Calculated properties

When a Ga atom (bonded to 4 O; 3.67 Å from the defect) at an O vacancy (charge +2; the missing O was bonded to 2 In, 1 Ga and 1 Zn; nearest metals Zn at 1.9 Å, Ga at 2.0 Å, In at 2.3 Å, In at 3.1 Å and In at 3.6 Å) in amorphous InGaZnO4 of low density (5.24 g/cm³) is calculated with r2SCAN (remark: not checked against measurements; a learned potential made the glass; includes a lasting rearrangement of the glass; without the cell's charged background, about 0.2 eV higher per unit of positive charge; with the core hole its sign may differ), the initial-state Ga 1s core-level shift (CLS) from the mean Ga binding energy in the defect-free film is 0.37 eV and the initial-state gallium 1s core-electron binding energy minus that of the same atom without the defect is 0.37 eV.
We ran r2SCAN on a Ga atom (bonded to 5 O; 3.46 Å from the defect) at interstitial H (charge -1; as H on metal; nearest metals Ga at 1.6 Å, Ga at 2.8 Å, Ga at 2.9 Å, Ga at 3.0 Å and Ga at 3.2 Å) in amorphous Ga<sub>2</sub>O<sub>3</sub> (remark: not checked against measurements; a learned potential made the glass; usually not the lowest form at this charge; without the cell's charged background, about 0.2 eV higher per unit of positive charge; with the core hole its sign may differ) and found that its initial-state Ga 1s core-level shift (CLS) from the mean Ga binding energy in the defect-free film is -0.04 eV and its initial-state gallium 1s core-electron binding energy minus that of the same atom without the defect is -0.27 eV.